We ran PBEsol on K2TeBr4I2 [C2/m] ((010) in-plane biaxial strain of -1%) (remark: doubtful) and found that its electron effective mass is 0.49 m₀.